Relaxed structures from a DFT study of interstitial H in amorphous In-Ga-Zn oxide (In:Ga:Zn = 1:2:1)

They can include metastable forms and reference structures, such as a clean host or a free molecule. Learned potentials proposed many of the starting structures, and made any amorphous part.

A periodic cell (Ga36HIn18O99Zn18, charge -1), relaxed in r2SCAN:
172
Lattice="12.8631 0 0 0 12.8631 0 0 0 12.8631" pbc="T T T"
O 5.236 12.385 0.122
In 4.044 1.234 0.199
O 9.847 5.069 0.317
Ga 1.987 6 0.296
O 3.616 5.112 0.414
In 3.141 9.65 0.407
O 12.507 9.791 0.369
O 7.183 9.888 0.416
O 6.82 4.966 0.528
Zn 0.307 1.803 0.649
O 11.975 7.16 0.554
O 2.036 7.83 0.576
O 8.28 7.362 0.658
Ga 10.393 2.88 0.792
O 12.087 3.826 0.8
O 2.222 2.243 0.896
O 4.848 2.839 1.245
Ga 6.734 3.149 1.17
O 8.602 2.396 1.288
In 6.303 8.264 1.289
Ga 0.393 8.403 1.261
O 0.273 12.522 1.417
O 11.424 1.533 1.561
Ga 3.103 3.726 1.64
In 10.175 6.833 1.693
Ga 5.031 11.613 1.776
O 9.841 11.87 1.764
O 1.568 5.038 1.851
O 4.741 9.754 1.915
O 3.501 12.773 1.993
O 2.015 10.285 2.075
Ga 12.745 4.511 2.407
Ga 1.781 12.057 2.359
Ga 11.467 12.697 2.388
O 10.21 8.668 2.762
O 6.267 12.22 2.91
O 6.068 7.226 3.013
O 6.871 3.437 3.062
O 11.514 5.75 3.063
O 0.275 8.386 3.06
In 8.251 11.6 3.153
Zn 8.53 2.275 3.31
O 8.827 6.241 3.253
Zn 3.051 1.411 3.431
Zn 6.99 5.505 3.431
O 3.337 3.367 3.488
Zn 1.953 9.26 3.745
Ga 11.617 9.392 3.663
O 11.915 11.195 3.737
O 1.532 0.324 3.761
O 0.226 3.363 3.795
Zn 8.631 8.203 3.774
O 7.288 9.674 3.771
O 10.066 3.358 3.923
O 11.222 0.674 4.052
In 5.198 8.93 4.083
O 8.309 0.613 4.182
O 3.33 8.03 4.216
Ga 11.613 2.429 4.386
Ga 9.943 5.167 4.357
In 5.273 3.288 4.563
Zn 12.541 6.742 4.552
Zn 5.356 12.303 4.631
H 5.887 5.043 4.678
O 4.469 1.197 4.844
Zn 1.979 4.177 4.784
O 4.265 10.717 4.894
O 9.415 10.923 4.874
O 1.324 6 5.094
Ga 10.757 12.129 5.209
Zn 0.794 12.285 5.192
O 11.953 8.52 5.283
O 1.563 10.376 5.304
O 8.367 5.065 5.473
Ga 2.895 6.847 5.518
O 3.782 5.261 5.665
O 11.112 5.707 5.69
O 8.913 8.17 5.792
In 7.79 9.996 5.883
Ga 8.023 0.54 6.027
O 6.179 8.281 5.987
O 6.746 11.92 5.978
O 2.103 2.668 6.13
O 7.26 2.301 6.237
O 11.837 2.321 6.228
Ga 3.077 10.893 6.392
Ga 3.461 1.42 6.463
In 7.56 6.67 6.485
Zn 0.188 9.815 6.511
O 12.199 12.161 6.472
O 9.795 0.309 6.575
Zn 10.652 7.981 6.627
O 2.365 12.693 6.595
O 4.748 3.017 6.714
Zn 8.473 3.661 6.737
Ga 0.589 2.733 7.11
Ga 4.544 4.816 7.244
O 3.311 7.772 7.15
Ga 11.421 0.88 7.419
Ga 11.226 5.03 7.399
O 6.262 5.384 7.592
Ga 6.077 1.958 7.714
In 5.168 8.757 7.718
O 11.706 9.364 7.737
O 4.501 10.698 7.654
O 0.023 4.322 7.781
O 4.616 0.69 7.855
O 7.204 10.147 7.937
O 1.679 10.498 7.907
Ga 6.076 11.794 7.919
O 7.29 0.434 7.972
O 9.806 3.995 8.011
O 0.384 1.239 8.165
O 10.995 6.724 8.175
Ga 1.169 12.387 8.204
O 8.281 6.905 8.423
O 3.602 5.318 8.752
Ga 2.795 6.989 8.761
O 1.042 6.63 8.936
Zn 12.457 7.822 8.952
Zn 8.898 0.357 9.072
O 10.668 1.316 9.089
O 9.65 11.443 9.107
O 5.742 2.901 9.232
Ga 11.335 10.49 9.173
Ga 8.471 10.043 9.299
O 5.557 7.682 9.433
O 12.569 11.874 9.373
In 6.805 5.971 9.588
Ga 9.691 7.144 9.578
O 9.941 8.995 9.647
O 2.422 12.532 9.616
Ga 4.186 0.214 9.688
O 2.142 3.156 9.736
In 0.789 4.699 9.738
O 5.666 12.019 9.826
Zn 3.977 3.655 9.947
In 9.947 3.19 9.992
In 1.857 10.135 9.968
O 3.05 8.336 10.055
O 8.212 1.836 10.214
O 12.679 9.343 10.232
O 11.741 4.126 10.447
Zn 11.696 0.523 10.527
Zn 1.811 1.481 10.578
Ga 6.827 3.122 10.686
O 8.149 4.501 10.709
O 7.37 9.713 10.69
O 5.454 4.733 10.899
O 11.015 6.877 10.873
Ga 4.743 8.33 10.924
O 3.866 1.496 11.001
O 8.202 7.062 11.037
O 0.396 0.904 11.698
O 1.003 5.533 11.722
In 6.364 11.235 11.717
In 11.46 8.677 11.816
O 4.608 9.893 11.79
O 11.115 11.973 11.79
O 10.106 2.196 11.944
O 2.017 10.812 11.906
Ga 8.424 1.376 12.136
In 11.777 5.339 12.143
Ga 8.193 8.729 12.105
O 8.237 12.409 12.172
O 6.748 2.248 12.327
Ga 8.3 5.699 12.383
O 5.282 7.313 12.429
O 9.752 9.633 12.427
In 0.204 11.652 12.384
Ga 5.235 5.467 12.565
Ga 9.694 11.44 12.811

A periodic cell (Ga36HIn18O99Zn18, charge -1), relaxed in HSE06:
172
Lattice="12.8631 0 0 0 12.8631 0 0 0 12.8631" pbc="T T T"
O 5.251 12.383 0.11
In 4.061 1.224 0.191
O 9.831 5.175 0.293
Ga 1.961 5.991 0.303
O 3.593 5.113 0.41
In 3.121 9.64 0.403
O 12.508 9.78 0.375
O 7.144 9.89 0.393
O 6.804 4.979 0.512
Zn 0.314 1.759 0.642
O 11.947 7.172 0.561
O 2.022 7.82 0.581
O 8.233 7.391 0.663
Ga 10.368 2.804 0.813
O 12.001 3.821 0.813
O 2.231 2.22 0.878
O 4.859 2.847 1.187
Ga 6.757 3.167 1.17
In 6.268 8.268 1.258
Ga 0.376 8.385 1.261
O 8.609 2.51 1.396
O 0.284 12.498 1.429
O 11.434 1.482 1.537
Ga 3.095 3.708 1.607
In 10.147 6.839 1.701
O 1.532 5.002 1.831
Ga 5.05 11.605 1.758
O 9.826 11.868 1.768
O 4.733 9.76 1.895
O 3.52 12.77 1.974
O 2.036 10.291 2.073
Ga 12.704 4.499 2.394
Ga 1.804 12.058 2.354
Ga 11.468 12.672 2.399
O 10.227 8.66 2.773
O 6.277 12.211 2.898
O 6.042 7.253 2.985
O 6.794 3.474 3.072
O 11.5 5.752 3.066
O 0.29 8.394 3.058
In 8.253 11.632 3.174
O 8.823 6.255 3.276
Zn 3.086 1.391 3.422
Zn 8.482 2.334 3.372
Zn 6.973 5.542 3.404
O 3.326 3.364 3.455
Zn 1.974 9.258 3.739
Ga 11.635 9.384 3.667
O 11.9 11.191 3.741
O 1.56 0.308 3.761
O 0.192 3.353 3.782
Zn 8.649 8.227 3.792
O 7.294 9.688 3.789
O 10.047 3.365 4.018
O 11.214 0.674 4.051
In 5.215 8.943 4.078
O 8.289 0.638 4.198
O 3.356 8.038 4.231
Ga 11.593 2.426 4.414
Ga 9.95 5.189 4.38
In 5.205 3.383 4.563
Zn 12.554 6.731 4.559
Zn 5.374 12.324 4.622
Zn 1.931 4.139 4.745
H 5.967 5.082 4.75
O 4.475 1.221 4.843
O 4.28 10.729 4.872
O 9.398 10.958 4.886
O 1.351 5.981 5.064
Ga 10.755 12.139 5.217
Zn 0.805 12.272 5.19
O 11.97 8.515 5.282
O 1.582 10.37 5.308
O 8.411 5.107 5.528
Ga 2.923 6.812 5.486
O 3.816 5.232 5.638
O 11.15 5.699 5.697
O 8.918 8.195 5.811
In 7.788 10.007 5.885
Ga 8.024 0.539 6.038
O 6.182 8.286 5.991
O 6.749 11.924 5.978
O 2.115 2.676 6.146
O 11.868 2.303 6.24
O 7.311 2.292 6.308
Ga 3.099 10.905 6.368
Ga 3.476 1.426 6.456
In 7.568 6.692 6.501
Zn 0.225 9.783 6.524
O 12.198 12.167 6.461
O 9.797 0.316 6.6
Zn 10.668 7.991 6.634
O 2.38 12.69 6.591
O 4.78 3.027 6.704
Zn 8.519 3.665 6.733
Ga 0.605 2.728 7.13
O 3.307 7.718 7.139
Ga 4.56 4.82 7.239
Ga 11.449 0.87 7.424
Ga 11.244 5.032 7.408
O 6.244 5.443 7.606
O 4.52 10.671 7.62
Ga 6.087 1.952 7.727
In 5.138 8.724 7.698
O 11.742 9.334 7.748
O 0.026 4.302 7.813
O 4.606 0.712 7.859
O 7.232 10.156 7.929
O 1.703 10.495 7.913
Ga 6.087 11.762 7.922
O 7.269 0.403 7.989
O 9.846 3.982 8.02
O 0.408 1.224 8.166
O 10.979 6.717 8.174
Ga 1.196 12.376 8.203
O 8.278 6.913 8.434
O 3.596 5.303 8.732
Ga 2.769 6.959 8.748
Zn 8.936 0.359 8.985
O 1.03 6.597 8.969
Zn 12.426 7.774 9.028
O 10.697 1.312 9.095
O 9.68 11.44 9.101
O 5.738 2.903 9.238
Ga 11.348 10.469 9.157
Ga 8.485 10.058 9.295
O 12.582 11.851 9.347
O 5.554 7.709 9.432
In 6.801 6.004 9.589
Ga 9.687 7.157 9.582
O 9.945 9.002 9.635
O 2.428 12.528 9.616
Ga 4.186 0.207 9.677
O 2.132 3.169 9.8
In 0.763 4.679 9.779
O 5.641 11.988 9.815
Zn 3.975 3.663 9.936
In 9.957 3.186 9.984
O 3.03 8.321 10.028
In 1.828 10.112 9.964
O 8.215 1.863 10.142
O 12.668 9.344 10.25
Zn 11.724 0.468 10.505
O 11.717 4.129 10.479
Zn 1.83 1.461 10.59
Ga 6.832 3.166 10.675
O 8.139 4.535 10.691
O 7.389 9.734 10.684
O 11.058 6.908 10.84
O 5.452 4.751 10.892
Ga 4.704 8.319 10.915
O 3.875 1.467 11.005
O 8.213 7.089 11.037
O 0.405 0.87 11.696
O 0.958 5.526 11.749
In 6.336 11.213 11.697
In 11.447 8.688 11.831
O 4.579 9.875 11.788
O 11.125 11.963 11.808
O 1.993 10.78 11.894
Ga 8.402 1.335 11.995
O 10.043 2.197 11.954
Ga 8.183 8.749 12.107
O 8.234 12.39 12.137
In 11.737 5.352 12.157
O 6.812 2.274 12.313
Ga 8.275 5.735 12.379
O 5.247 7.306 12.416
O 9.745 9.638 12.436
In 0.204 11.634 12.404
Ga 5.213 5.461 12.561
Ga 9.69 11.446 12.813
